Simulation summary

calcium tin sulfide (CaSn2S5) (Pmmn, #59), neutral S vacancy (V_S) (4-fold site), 32-atom supercell, elemental reference states by r2SCAN+D3(BJ) -> energy of formation 2.06 eV
SnZnSSe (P3m1, #156), 2D slab, 3-layer stack by rVV10 -> hole effective mass (harmonic mean over directions) 1.808 mₑ
intermetallic TaV5Cr2 (I4/mmm, #139) by AM05 -> density of states N(E) averaged over approximately EF ± 0.4 eV 1.297 states/eV per atom
L12 VPt3, W on the Pt site (W_Pt), sublattice concentration 1/24 by DFT-PBEsol -> substitution energy 0.37 eV
Ba2AgCu (R3m), (11-20) surface, 9.2 Å film by r2SCAN+SOC (remark: doubtful: it includes the strain energy of another functional's geometry) -> specific surface energy 0.51 J/m^2
ZrRu3C (Pm-3m), Na substituting for Zr, 1 in 8 by r2SCAN+D3(BJ) -> substitution energy 3.58 eV
gold cobalt sulfide (AuCoS2) (R-3m, #166), (10-10) surface, t_film = 4.8 Å by DFT-r2SCAN (remark: doubtful: it includes the strain energy of another functional's geometry) -> specific surface energy 1.00 J/m^2
ZrTi3N2 (Amm2), (010) surface, 10.4 Å film by MS1 -> density of states N(E) averaged over approximately EF ± 0.2 eV 0.706 states/eV per atom
intermetallic NbPt3 (Pmmn, #59) by DFT-HSE06 -> density of states N(E) averaged over approximately EF ± 0.4 eV 0.421 states/eV per atom
ZnSnPAs (I212121, #24), Ge on the As site (Ge_As), sublattice concentration 1/8 by r2SCAN+D3(BJ) -> calculated width of the largest electronic gap close to EF 0.591 eV, calculated HOMO-LUMO gap 0.000 eV
CuBiSeTe (R-3m, #166) by r2SCAN+D3(BJ) -> hole effective mass (harmonic mean over directions) 0.376 mₑ
intermetallic WPt12 (Im-3, #204) by DFT-PBEsol -> νH 0.375, speed of sound (longitudinal, polycrystalline) 4.177 km s⁻¹, polycrystalline transverse sound velocity 1.868 km s⁻¹, elastic Debye temperature θD 251.4 K
gold(1 0 0) slab (C2/m, #12), t_film = 8.9 Å by DFT-PBEsol -> average distance from each atom to its closest neighbor 2.804 Å, distance between the top and bottom atomic planes of the slab 7.146 Å, shortest interatomic distance 2.794 Å
intermetallic Ta2Co3Au2(0001) slab (R-3m, #166), t_film = 13.3 Å by DFT-PBEsol -> density of states N(E) averaged over approximately EF ± 0.2 eV 0.828 states/eV per atom, spin polarization near the Fermi level -10.30 %, maximum spin magnetic moment on a single atom 0.916 μ_B
CuInSn (R-3m), (11-20) surface, 4.5 Å film by vdW-DF-cx (remark: doubtful: it includes the strain energy of another functional's geometry) -> specific surface energy 0.85 J/m^2
Cd7Se5Te2 (I-4m2, #119), neutral Se vacancy (V_Se) (site 3 of 3), 28-atom supercell, elemental reference states by DFT-HSE06 -> energy of formation 2.70 eV